* In3Al3P4As2 (space group #156), +1% equibiaxial strain in (0001): MS0 electron effective mass 0.12 m₀
* CSe2 (space group R-3c), at 1 GPa: r2SCAN+D3(BJ) electron effective mass 1.39 m₀